{"formula": "ε-iron monosilicide(001) surface", "sg": "P213", "case": "11.1-Å-thick slab", "xc": "WC", "remark": "doubtful: it includes the strain energy of another functional's geometry", "surface formation energy [J/m²]": 2.59}
{"formula": "tetragonal Ti4NbRu5(101) surface", "sg": "P4/m", "case": "5.6-Å-thick slab", "xc": "LDA", "remark": "doubtful: it includes the strain energy of another functional's geometry", "surface formation energy [J/m²]": 3.31}